DFT results

Compound & Space group & Case & Method & Remark & Result \\
\hline
oxygen vacancy in amorphous In–Ga–Zn–O (In:Ga:Zn = 1:1:2) & - & 162-atom sample no. 6, Fermi level at the conduction band minimum, against ½O2 & HISS & a learned potential made the glass; not checked against measurements & formation energy of the energetically most favourable site, charge +2 3.37 eV \\
bare Cu(100) following fluorine adsorption, 11.8 × 10¹⁴ cm⁻² F added & - & 1.01 nm² cell & r2SCAN+rVV10 & a rebuilt layer, which a real surface needn't reach; from a provisional projection & ICOHP_avg before modification (unbroken backbonds to Cu neighbors, lifted surface Cu coordinated to 4 added F) -1.09 eV; modified-surface mean ICOHP for the intact backbonds to Cu at a lifted surface Cu atom that binds 4 of the introduced F atoms -0.11 eV \\
a-In-Zn-O (cation ratio In:Zn = 5:1) & - & In atom (neighbours O at 2.06, 2.12, 2.14, 2.16 and 2.17 Å; nearest metal In at 3.19 Å), defect-free, quenched sample 3 & r2SCAN & not checked against measurements; a learned potential made the glass & initial-state In 1s core-level shift (CLS) from the mean In binding energy in the defect-free film -0.11 eV \\
non-crystalline In–Ga–Zn oxide with [In]:[Ga]:[Zn] = 3:2:1 & - & O atom (bonded to 2 In, 1 Ga and 1 Zn; to 1 In, 1 Ga and 1 Zn without the defect; 2.71 Å from the defect) at an O vacancy (charge +2; the missing O was bonded to 1 In and 2 Ga; nearest metals Ga at 1.7 Å, In at 2.3 Å, Ga at 2.9 Å, Ga at 3.0 Å and In at 3.5 Å) & r2SCAN & such values missed their lab check; a learned potential made the glass; the sign means little, as η is near 1 & ¹⁷O NMR quadrupolar coupling parameter C_Q 4.49 MHz; EFG asymmetry parameter η 0.99 \\
elemental silicon & - & V_Si–Ga_Si center, in its lowest form at each charge & HSE06 & the spin is unsure & E_f(strained) − E_f(unstrained) for q = -1 at EF = E_VBM, hydrostatic ΔV/V0 = -1.5% -93 meV; E_f(strained) − E_f(unstrained) for q = -1 at EF = E_VBM, hydrostatic ΔV/V0 = +1.5% 61 meV; change in defect formation energy at +2% biaxial strain in the (001) plane, most favorable orientation, charge state -1, Fermi level at the VBM -125 meV; strain-induced shift in formation energy for the lowest-energy defect orientation, uniaxial stress along [110], -1% strain, q = -1, EF = E_VBM -147 meV; strain-induced shift in formation energy for the lowest-energy defect orientation, uniaxial stress along [110], +1% strain, q = -1, EF = E_VBM -42 meV \\
bare (110)-oriented RuAl surface & - & ordered monolayer of the phosphonic acid C2H7O3P (R-PO(OH)2 → RPO3H* + ½ H2, R = ethyl), 3.19 molecules per nm², 2 per cell & optB88-vdW on rev-vdW-DF2 geometries & not checked against measurements; r2SCAN+rVV10's magnetism here may be an artefact; noisy by about 0.05 eV & work function Φ of the uncoated substrate 4.92 eV \\
amorphous Si2N2O with 1.7 NH2, 3.4 OH and 3.4 NH per nm² & - & etch step (*N)(*O)2Si(OH) + H2O(g) → (*N)(*O)Si(OH)2 + *OH (H2O breaking the Si-O back bond, with a neighbouring group of the surface as the proton's relay), at the Si that starts bonded to O at 1.62, O at 1.63, O at 1.63 and N at 1.71 Å, whose 1.63 Å bond breaks, 1.18 nm² cell & HSE06-D3(BJ)//r2SCAN+rVV10 & r2SCAN+rVV10 missed its lab check on barriers; a lower path may exist; its edge-sharing tetrahedra may be unusually reactive; one patch of a glass that a learned potential made; one site of one small amorphous model; the surface is metastable, as it has a lower form & E(TS) − E(adsorbed reactants) 2.79 eV; relative TS energy (separated reactants = 0) 1.86 eV; reverse activation energy 1.72 eV \\
β-trisilicon tetranitride & P6_3/m & H_i–Ge_Si center, net spin 1 μB at charge -2 and 0 μB at charge -3, in a metastable form at charge -2 & DD-r2SCAN + one-dimensional multiphonon theory with HSE06 coupling & it has rearranged away from the named sites; one charge is never the lowest (negative U); the pair isn't bound at some charges; the repulsion is overstated; such values missed their lab check badly, and real capture can be far faster & σn (direct multiphonon, 300 K, q = -2) 2.8e-20 cm² \\
a-Ga-Zn-O (cation ratio Ga:Zn = 5:1) & - & Ga atom (neighbours O at 1.81, 1.90, 1.91, 1.94 and 2.15 Å; nearest metal Ga at 2.94 Å; 3.14 Å from the defect) at an O vacancy holding one H (charge 0; as H on metal; the missing O was bonded to 2 Ga and 1 Zn; nearest metals Ga at 1.6 Å, Zn at 2.1 Å, Ga at 2.8 Å, Ga at 3.1 Å and Ga at 3.2 Å) & LAK on r2SCAN geometries & a learned potential made the glass; this form is never the stable one in HSE06 & integrated s spin density within the atom's PAW sphere 0.003 electrons; p contribution to the atom's net spin in its projector augmented-wave (PAW) sphere 0.000 electrons; net spin of d character in the atom's projector augmented-wave sphere 0.000 electrons \\
α-cristobalite SiO2(101) slab bearing 4.9 single silanols (≡Si-OH) per square nanometer of surface & - & gain peak (mostly the O-H stretch of OH bonded to Zr) in the infrared difference spectrum (after less before, reacting groups only, field normal to the surface, 20 cm-1 line width) of the step Zr-O-H* + HfCl4 → Zr-O-HfCl3* + HCl (earlier: ZrCl4 binds at O-H and loses Cl as HCl, then H2O replaces the grafted group's Cl with OH, releasing HCl (three times)), 1.6 nm² cell & r2SCAN+rVV10 & not checked against measurements; the product may have lower forms & IR band strength gained per cell, quoted for a single line with the same peak height 33 km/mol \\
ordered Hf0.5Zr0.5O2 & Pc & H_i–W_Hf center, polar orthorhombic phase, Hf and Zr in alternate (001) planes, charge +1, spin 1, about C1 symmetry, nucleus: W with 7 O at 2.03 to 2.21 Å and 1 H at 2.41 Å, part of the defect and with the most spin & PBEsol on HSE06 geometries & transition-metal guests' couplings missed their lab check; the orbital term is left out, and may be large; the isotropic part lacks core polarization & anisotropic ¹⁸³W hyperfine coupling constant b (A∥ = a + 2b) 9.48 MHz \\
interstitial hydrogen near the GeO2/Ge(111) heterointerface & - & 5.8 Å into the amorphous GeO2 from interface 1, bonded to 1 O at charge +1, bonded to 1 O at charge -1 & HSE06 & one site in one model; one charge is only metastable; includes a wider rearrangement of the stack; the H stays a proton, with its electrons on the stack's own atoms; its depth differs with its charge; this method missed its lab check & energy of the +1/0 charge transition level above the valence-band maximum of germanium 1.24 eV; thermodynamic transition level (+1/0), energy below the conduction band minimum of Ge -0.58 eV; (+1/0) charge transition level above the VBM of amorphous GeO2 4.71 eV; energy from the +1/0 transition level up to the amorphous GeO2 CBM 0.48 eV; energy of the +1/-1 charge transition level above the valence-band maximum of germanium 0.81 eV; thermodynamic transition level (+1/-1), energy below the conduction band minimum of Ge -0.14 eV \\
baddeleyite-type hafnium(IV) oxide & - & H_i–W_Hf center, net spin 1 μB at charge -2 and 0 μB at charge -3 & HISS & - & mass-weighted displacement ΔQ between charge states -2 and -3 2.59 amu^½ Å; max. atomic displacement, -2/-3 0.19 angstrom \\
a-In2O3 & - & In atom (bonded to 5 O; to 6 O without the defect; 2.52 Å from the defect) at an O vacancy (charge +2; the missing O was bonded to 3 In; nearest metals In at 2.1 Å, In at 2.2 Å, In at 2.5 Å, In at 3.4 Å and In at 3.8 Å) & r2SCAN & such values missed their lab check, which had only other elements; a learned potential made the glass & C_Q (e²qQ/h) of ¹¹⁵In 276 MHz; EFG asymmetry parameter η 0.58 \\
Ni(acac)2 adsorbed on Al-terminated NiAl(100) & - & acac: acetylacetonate & r2SCAN+rVV10//rev-vdW-DF2 & the same calculation in rev-vdW-DF2 missed its lab check & adsorption energy ΔE_ads (exothermic negative) -7.03 eV; formation energy relative to Ni(s), CH4(g), H2O(g) and H2(g) 5.39 eV \\
a regular Si-O bond near the interface of Si4O5N2 on Si(001) & - & 1.4 Å into the amorphous Si4O5N2 from interface 1, total charge 0, reaction: among the atoms of Si-O + H2O, a step that breaks O-H and forms Si-O and O-H & r2SCAN+rVV10 & one path at one site in one model; a more direct path may be much lower; not checked against measurements & energy at the top of the minimum-energy path relative to the unreacted neutral site and isolated H2O 1.37 eV \\